compound & case & method & remark & classical electron trapping barrier from configuration-coordinate potential energy curves, defect charge 0 before capture [eV] \\
\hline
monoclinic hafnium(IV) oxide & molybdenum in an interstitial position (Mo_i), overall spin moment 0 μB when the defect charge is 0, 1 μB when it is -1, metastable arrangement when it is 0 & DD-r2SCAN & a lower electronic state was found; the carrier changes its orbital on the way; from an extrapolated curve; such barriers missed their lab check, and real ones can be far lower & 0.00 \\